First-principles data

the reaction MoH2Cp2(g) + 10 H2O(g) → Mo(s) + 10 CO(g) + 16 H2(g) was studied in optB88-vdW//rev-vdW-DF2 (remark: this method missed its lab check, putting depositions too far uphill), where its electronic reaction energy equals 14.54 eV, its reaction free energy with each gas at 1 bar (200 °C) equals 1.79 eV, its reaction free energy with each gas at 1 bar (300 °C) equals -0.19 eV and its reaction free energy with each gas at 1 bar (400 °C) equals -2.20 eV.
the reaction Ir(EtCp)(chd)(g) + 26 H2O(g) → Ir(s) + 13 CO2(g) + 69/2 H2(g) (chd: 1,3-cyclohexadiene) was studied in rev-vdW-DF2 (remark: this method missed its lab check, putting depositions too far uphill), where its electronic reaction energy equals 11.59 eV, its reaction free energy with each gas at 1 bar (200 °C) equals -5.03 eV, its reaction free energy with each gas at 1 bar (300 °C) equals -7.22 eV and its reaction free energy with each gas at 1 bar (400 °C) equals -9.50 eV.
Within RPBE//rev-vdW-DF2, the reaction Ru(EtCp)(dmpd)(g) + 14 (CH3)2NNH2(g) → Ru(s) + 14 CH3NCH2(g) + 14 HCN(g) + 24 H2(g) (dmpd: 2,4-dimethylpentadienyl) (remark: this method missed its lab check, putting depositions too far uphill) is found to have an electronic reaction energy of 20.36 eV, a reaction free energy with each gas at 1 bar (200 °C) of -12.31 eV, a reaction free energy with each gas at 1 bar (300 °C) of -17.66 eV and a reaction free energy with each gas at 1 bar (400 °C) of -23.10 eV.
Within rev-vdW-DF2, the reaction Rh(MeCp)(chd)(g) + 12 NH3(g) → Rh(s) + 12 HCN(g) + 39/2 H2(g) (chd: 1,3-cyclohexadiene) (remark: this method missed its lab check, putting depositions too far uphill) is found to have an electronic reaction energy of 25.45 eV, a reaction free energy with each gas at 1 bar (200 °C) of 9.01 eV, a reaction free energy with each gas at 1 bar (300 °C) of 6.52 eV and a reaction free energy with each gas at 1 bar (400 °C) of 3.98 eV.